crystal; symmetry; case; functional; remark; maximum zone-center phonon frequency (no LO-TO splitting) [cm⁻¹]
B₂PAs; Pmc2₁; +1.2% biaxial strain in the (001) plane; PET-OMat-S (machine-learned potential); without LO-TO splitting; 737
VTaC; R3m; -; DFT (r2SCAN); without LO-TO splitting; 682
TiS₂; P4₂/mnm; -; HISS; without LO-TO splitting; 428
K₃ClBr₂; P-3m1; -; DFT (PBEsol); without LO-TO splitting; 164
Hf₂V₃Cr; R-3m; -; DFT (r2SCAN); without LO-TO splitting; 274
VMnAl; I4mm; -; DFT (PBEsol); without LO-TO splitting; 417
MgZrIn₆; P4/mmm; -; DFT (PBEsol); without LO-TO splitting; 182
Sc₃IrGa₅; P-62m; -; PET-OMat-S (machine-learned potential); without LO-TO splitting; 231
hcp Ru; P63/mmc; -; PET-OMAD-S (machine-learned potential); without LO-TO splitting; 255
Ag₂CdVS₂Te₂; Fmm2; -; PET-OMat-S (machine-learned potential); without LO-TO splitting; 388
CuAl; Pm-3m; +2.4% biaxial strain in the (001) plane, other dimensions held; PET-OMat-S (machine-learned potential); without LO-TO splitting; 220
Hg₂Cd₂Se₂TeS; P1; -; DFT (r2SCAN); without LO-TO splitting; 257